DFT results

C₆H₉Cl₃O in P2₁/c; HSE06; calculated electronic band gap 5.31 eV
Te₃SeO₈ in P1̄; r2SCAN+rVV10 shifted to the HSE06 gap; refractive index extrapolated to infinite wavelength 2.18; electronic contribution to the dielectric constant 4.74; refractive index at 589 nm 2.25; long-wavelength birefringence 0.069; refractive-index anisotropy at 589 nm 0.078; ν_d 21